Simulation summary

rock-salt HfC (space group Fm-3m), +1% biaxial strain in the (111) plane by GGA-PBEsol => lowest q = 0 optical phonon frequency ν_opt (minus sign if imaginary) 431.3 1/cm
zirconium disulfide (space group P6₃mc, No. 186) by MACE-MPA-0+D3(BJ) (machine-learned potential) => lowest q = 0 optical phonon frequency ν_opt (minus sign if imaginary) 17.42 1/cm